rev-vdW-DF2 predicts that Ru(CH3CH) on Ru(10-15) has a q_Bader(ads) of -0.25 e, an adsorption-induced work function change at a coverage of one adsorbate per 1.35 nm² of -0.30 eV and a highest harmonic vibrational frequency of the adsorbate of 2998 cm⁻¹.